| Compound | Space group | Case | Functional | Remark | Result |
|---|---|---|---|---|---|
| PtAg3 | P-6m2 | Mg substituting for Ag (next to 12 Ag), 3.7% Mg | PBEsol | doubtful | density of electronic states g(E) within roughly 0.4 eV on either side of the Fermi level 0.314 states/eV per atom |
| Sr$_{3}$CaIr$_{2}$Au$_{2}$In$_{8}$ | Cm | - | r²SCAN+SOC | - | density of electronic states g(E) within roughly 0.4 eV on either side of the Fermi level 0.442 states/eV per atom |
| PtNi$_{6}$AgAl$_{8}$ | Cmmm | - | GAM | - | density of electronic states g(E) within roughly 0.4 eV on either side of the Fermi level 0.399 states/eV per atom |
| TaSi$_{2}$ | P3$_{1}$12 | Be$_{Si}$ defect, 1 in 18 | MVS | - | density of electronic states g(E) within roughly 0.4 eV on either side of the Fermi level 0.247 states/eV per atom |
| TaSn$_{2}$S$_{2}$Se$_{4}$ | P3m1 | V$_{Ta}^{0}$ defect, 36-atom cell | rVV10 | - | density of electronic states g(E) within roughly 0.4 eV on either side of the Fermi level 0.302 states/eV per atom |
| Mg4Pt2Ag | R-3m | neutral Ag vacancy, 28-atom cell | r²SCAN+SOC | - | density of electronic states g(E) within roughly 0.4 eV on either side of the Fermi level 0.314 states/eV per atom |
| Ti$_{3}$AuC | Pm$\bar{3}$m | - | PBEsol | - | density of electronic states g(E) within roughly 0.4 eV on either side of the Fermi level 0.679 states/eV per atom |
| Sc$_{3}$ZnO | Pm$\bar{3}$m | V$_{Sc}^{0}$ defect, 40-atom cell | r²SCAN | - | density of electronic states g(E) within roughly 0.4 eV on either side of the Fermi level 0.485 states/eV per atom |
| FePtCu | Imm2 | V$_{Pt}^{0}$ defect, 27-atom cell | PBEsol | - | density of electronic states g(E) within roughly 0.4 eV on either side of the Fermi level 0.637 states/eV per atom; electron spin polarization in an energy window around E$_{F}$ -46.31 %; cell spin magnetic moment 29.07 μB; max. atomic spin moment m$_{s}$ 2.984 μB |
| Mg3HfIn4 | C2/m | Sn substituting for In, 1 in 16 | r²SCAN | - | density of electronic states g(E) within roughly 0.4 eV on either side of the Fermi level 0.436 states/eV per atom |
| TaVGe | P$\bar{6}$2m | - | r²SCAN | - | density of electronic states g(E) within roughly 0.4 eV on either side of the Fermi level 0.359 states/eV per atom; electron spin polarization in an energy window around E$_{F}$ -17.79 %; max. atomic spin moment m$_{s}$ 1.364 μB |
| Pt$_{3}$Ag$_{3}$Te$_{8}$ | R$\bar{3}$m | - | r²SCAN | - | density of electronic states g(E) within roughly 0.4 eV on either side of the Fermi level 0.499 states/eV per atom |
| W3ReS2Se6 | Pm | vanadium incorporated on the tungsten sublattice (site 2 of 3), substituted fraction x = 1/6 | EV93 | - | density of electronic states g(E) within roughly 0.4 eV on either side of the Fermi level 0.292 states/eV per atom |
| MnFeSi | P$\bar{6}$2m | - | PBEsol | - | density of electronic states g(E) within roughly 0.4 eV on either side of the Fermi level 0.806 states/eV per atom; electron spin polarization in an energy window around E$_{F}$ 25.37 %; max. atomic spin moment m$_{s}$ 2.623 μB |
| La5SiTe4 | I4/m | - | mBEEF | - | density of electronic states g(E) within roughly 0.4 eV on either side of the Fermi level 0.590 states/eV per atom |
| TiTaSn$_{4}$ | I4/mcm | Hf$_{Ti}$ defect, 1 in 4 | MS0 | - | density of electronic states g(E) within roughly 0.4 eV on either side of the Fermi level 0.565 states/eV per atom |